* [Ta(C₇H₅O₂)(OH)₄(H₂O)](aq), octahedral, singlet, ligand bound by 1 carboxyl O; ligand, in any protonation state: benzoate: B3LYP-D4/C-PCM with 12 explicit outer waters mean length of the Ta–O bonds to the ligand's carboxyl donors 2.130 angstrom, mean bond length ⟨Ta–OH⟩ 1.930 angstrom, mean tantalum–oxygen distance for inner-sphere water ligands 2.266 angstrom, number of solute–H···OH₂ hydrogen bonds to the outer waters 5, number of H-bonds accepted by the solute from the outer waters 5
* [Ta(C₇H₃NO₄)(OH)₃(H₂O)](aq), pentagonal bipyramidal, singlet, ligand bound by 2 carboxyl O and 1 ring N; ligand, in any protonation state: dipicolinate: B3LYP-D4/C-PCM with 12 explicit outer waters mean length of the Ta–O bonds to the ligand's carboxyl donors 2.154 angstrom, mean Ta–N_ring bond distance 2.295 angstrom, mean bond length ⟨Ta–OH⟩ 1.943 angstrom, mean tantalum–oxygen distance for inner-sphere water ligands 2.193 angstrom, number of solute–H···OH₂ hydrogen bonds to the outer waters 5, number of H-bonds accepted by the solute from the outer waters 5